Calculated properties

HfVO$_{4}$, thin (010)-oriented layer, thickness ≈ 13 Å, indexed as {110} in the underlying tetragonal cell, Se substituted for the outermost O by GGA-PBEsol → density of states within about 0.2 eV of the Fermi level 0.569 states/eV per atom, spin polarisation near the Fermi level 94.59 %, largest spin moment on one atom 1.081 μB
rock salt carborundum, (001) face, 12.2 Å thick film by LDA → density of states within about 0.2 eV of the Fermi level 0.228 states/eV per atom
TaNbC (space group #156), (11$\bar{2}$0) face, 7.8 Å thick film by GGA-PBEsol → density of states within about 0.2 eV of the Fermi level 0.622 states/eV per atom
Co2NiSi6 (space group Immm), (100) surface, 5.7 Å film by GGA-PBE → density of states within about 0.2 eV of the Fermi level 0.497 states/eV per atom
BaSn (space group #63) by GGA-PBEsol → density of states within about 0.2 eV of the Fermi level 0.417 states/eV per atom, mean Fermi velocity 3.455 10⁵ m/s
YFeNiSi$_{2}$ (space group #119) by GGA-PBEsol → density of states within about 0.2 eV of the Fermi level 0.608 states/eV per atom, shear modulus (Hill average) 96.82 GPa, Young's modulus (Hill average) 240.4 GPa, elastic constant C11 258.1 GPa, elastic constant C12 100.7 GPa, elastic constant C13 106.2 GPa
3R-Nb$_{2}$CS$_{2}$, nanosheet, 3-layer stack by PBE+D3(BJ) → density of states within about 0.2 eV of the Fermi level 0.303 states/eV per atom
MnP-type nickel monosilicide, (001) face, 13.8 Å thick film by r²SCAN → density of states within about 0.2 eV of the Fermi level 0.384 states/eV per atom
TiVSi$_{4}$ (space group #11), (010) face, 3.6 Å thick film by r²SCAN → density of states within about 0.2 eV of the Fermi level 0.464 states/eV per atom
Pt$_{2}$CdZn (space group #123), (110) face, 6.1 Å thick film by r²SCAN → density of states within about 0.2 eV of the Fermi level 0.281 states/eV per atom
TiNbO4 (space group Cmmm) by GGA-PBE → density of states within about 0.2 eV of the Fermi level 0.565 states/eV per atom
Ti$_{2}$NbN$_{3}$ (space group #139) by r2SCAN+rVV10 → density of states within about 0.2 eV of the Fermi level 0.409 states/eV per atom
B1 lanthanum monosulphide, (001) face, 14.5 Å thick film by PBE+SOC → density of states within about 0.2 eV of the Fermi level 0.470 states/eV per atom
CdI2-type platinum(IV) selenide, nanosheet, 4-layer stack by PBE+D3(BJ) (remark: doubtful) → density of states within about 0.2 eV of the Fermi level 0.189 states/eV per atom
metallic silver (Ag), thin (0001)-oriented layer, about 7 Å thick, with copper in place of the outermost silver by WC+SOC (remark: doubtful) → density of states within about 0.2 eV of the Fermi level 0.351 states/eV per atom
Pd$_{2}$Au$_{3}$, thin (100)-oriented layer, ~8 Å thick ({211} of the parent cubic lattice), outermost Pd replaced by Ag by GGA-PBEsol → density of states within about 0.2 eV of the Fermi level 0.373 states/eV per atom
Pd$_{2}$SiGe (space group #26), (010) face, 6.2 Å thick film by LDA → density of states within about 0.2 eV of the Fermi level 0.434 states/eV per atom
HfZrZn, thin (110)-oriented layer, about 9 Å thick, with silver in place of the outermost zinc by GGA-PBEsol → density of states within about 0.2 eV of the Fermi level 1.076 states/eV per atom
K2Sn2CTe (space group P3m1), (11-20) surface, 5.7 Å film by LDA → density of states within about 0.2 eV of the Fermi level 0.235 states/eV per atom
ScInN$_{2}$, thin (11$\bar{2}$0)-oriented layer, ~8 Å thick ({110} of the parent cubic lattice), outermost N replaced by P by rev-vdW-DF2 (remark: doubtful: this method may have relaxed the cell to another structure than the given one) → density of states within about 0.2 eV of the Fermi level 0.354 states/eV per atom
columbium carbide (NbC) (space group #194), (10$\bar{1}$0) face, 12.8 Å thick film by GGA-PBE → density of states within about 0.2 eV of the Fermi level 0.490 states/eV per atom
Mo$_{2}$SiGe (space group #4), (100) face, 14.8 Å thick film by GGA-PBEsol → density of states within about 0.2 eV of the Fermi level 0.700 states/eV per atom
Co$_{4}$HfZrSi$_{4}$ (space group #12), (010) face, 3.7 Å thick film by r2SCAN+rVV10 → density of states within about 0.2 eV of the Fermi level 0.763 states/eV per atom
LaAl$_{4}$ (space group #139), (100) face, 6.5 Å thick film by GGA-PBE (remark: doubtful) → density of states within about 0.2 eV of the Fermi level 0.349 states/eV per atom
elemental ruthenium (Ru) (space group #225) by GGA-PBEsol → density of states within about 0.2 eV of the Fermi level 1.052 states/eV per atom, mean Fermi velocity 6.929 10⁵ m/s
titanium (Ti), thin (001)-oriented layer, about 12 Å thick, with antimony in place of the outermost titanium by GGA-PBE → density of states within about 0.2 eV of the Fermi level 1.047 states/eV per atom
face-centered cubic aluminium, (001) face, 12.1 Å thick film by RPBE → density of states within about 0.2 eV of the Fermi level 0.419 states/eV per atom
GeAlAsSe (space group #123), (110) face, 5.5 Å thick film by rVV10 → density of states within about 0.2 eV of the Fermi level 0.229 states/eV per atom
MgAg$_{2}$La, thin (110)-oriented layer, thickness ≈ 10 Å, indices referred to the ordered cell, Pb substituted for the outermost La by RPBE → density of states within about 0.2 eV of the Fermi level 0.286 states/eV per atom
Pd$_{2}$Co$_{3}$NiO$_{6}$ (space group #12), (100) face, 21.4 Å thick film by GGA-PBE (remark: doubtful) → density of states within about 0.2 eV of the Fermi level 0.320 states/eV per atom
Li (space group Im-3m), (110) surface, 14.6 Å film by PBE+D3(BJ) → density of states within about 0.2 eV of the Fermi level 0.482 states/eV per atom
tetragonal NiZn, (110) face, 9.4 Å thick film by GGA-PBEsol → density of states within about 0.2 eV of the Fermi level 0.384 states/eV per atom